DFT results

compound & space group & functional & remark & formation energy referenced to the C2/m phases of Ga2Se5 and Ga2S5 [meV per atom] \\
\hline
Ga2Se3S2 & Cm & rVV10 & doubtful: the cell and its end members may not have kept one structure & 31.10 \\
Ga2Se2S3 & C2/m & HSE06+D3(BJ) & doubtful: the cell and its end members may not have kept one structure & -0.246 \\